Calculated properties

## Ag2InGa in P4/mmm
DFT-HSE06 results
lowest optical phonon at the zone centre (negative if imaginary): 29.32 cm⁻¹